Simulation summary

r²SCAN predicts that BaCaMo4O8 (Amm2) has a volume of 12 Å³ per atom.

HSEsol gives Pd3Pt4Si (I4/mmm) a density of states within about 0.2 eV of the Fermi level of 0.711 states/eV per atom.